Ba2FeNbO6 (space group P4/mmm) | DFT-r2SCAN (remark: not the ground state) | mean density of states in a window of roughly ±0.2 eV centred on E_F 0.148 states/eV per atom | spin polarization ratio near the Fermi energy -55.31 % | highest spin magnetic moment among all atomic sites 4.000 Bohr magnetons
ScAuP (space group P-62m) | PET-OMat-S (machine-learned potential) | average volume per atom 17.4 Å³ per atom
hexagonal Zr2P2S (space group P63/mmc, #194) | PET-MAD-S 1.6 (machine-learned potential) (remark: doubtful: it relaxed to a cell whose proportions differ from the given one's by over 8%) | ΔH_f -1.06 eV atom⁻¹
rhombohedral Si3C (space group R3m, #160), uniaxial [0001] strain of -3% | DFT-PBE | average volume per atom 14.7 Å³ per atom
rhombohedral ordered Ga0.6Al0.4Sb (space group R3m, #160), under biaxial strain of +4.5% in the (0001) plane | PET-MAD-S 1.6 (machine-learned potential) | E_strained − E_unstrained 37.78 meV atom⁻¹ | mean biaxial stress (tension positive) 4.423 GPa
orthorhombic TaW (space group Cmmm, #65), under biaxial strain of -3.6% in the (100) plane | DFT-PBE | mean density of states in a window of roughly ±0.2 eV centred on E_F 0.669 states/eV per atom | ⟨v_F⟩ 6.855 10⁵ m/s | E_strained − E_unstrained 53.91 meV atom⁻¹ | mean biaxial stress (tension positive) -15.27 GPa
tetragonal Pb2ZrTaO6 (space group P4/mmm, #123), under biaxial strain of -2.25% in the (001) plane | WC | average volume per atom 13.4 Å³ per atom
ScBiSe2Te, ultrathin sheet | AM05 (remark: doubtful) | CBM depth below vacuum 4.11 eV